First-principles data

r²SCAN gives Fe$_{3}$Pt$_{4}$Al [P4/mmm] a bulk modulus B$_{0}$ of 214 GPa.
r2SCAN+U predicts that the (01-12) surface of Ba8Ni3Ta4O24 [R-3m] (no spin) has a surface formation energy of 0.78 J m-2.
r²SCAN predicts that YSn$_{4}$ [I4/m] has a crystallographic density D$_{x}$ of 7.20 g/cm³, a decomposition energy ΔE$_{d}$ (compound minus competing phases) of 119 meV/atom, an E$_{coh}$ of 3.70 eV per atom and a total DOS at the Fermi energy of 0.43 per eV per atom.
r²SCAN gives Zn$_{5}$Ga$_{10}$Ge$_{5}$As$_{4}$P$_{16}$ [I$\bar{4}$] a bulk modulus B$_{0}$ of 83 GPa.
r²SCAN gives LiPt2Al [Fm-3m] an atomic volume of 13.3 Å3/atom.
r2SCANh gives SrZn$_{7}$Sc$_{16}$O$_{32}$ [P$\bar{4}$3m] a heat of formation of -3.27 eV per atom.
r2SCAN+rVV10 predicts that Sr2NF [R-3m] has a heat of formation of -2.13 eV per atom.
r²SCAN predicts that Ti$_{6}$RuTe$_{2}$ [P$\bar{6}$2m] has a bulk modulus B$_{0}$ of 130 GPa.